{"formula": "Sn3TeSe5", "sg": "P3m1", "xc": "rVV10", "cell volume per atom [Å3/atom]": 28.0}